Simulation summary

| crystal | space group | case | functional | remark | result |
|---|---|---|---|---|---|
| tetragonal BaBiFS2 | P4/nmm | with the lattice vectors of SrBiS2F | PBE+D3(BJ) | - | minimum optical phonon frequency ω_min at the Γ point (imaginary modes negative) 24.94 1/cm |
| MgTi2O4 | Fd-3m | - | PBEsol | doubtful | net magnetization 0.04 Bohr magnetons per atom |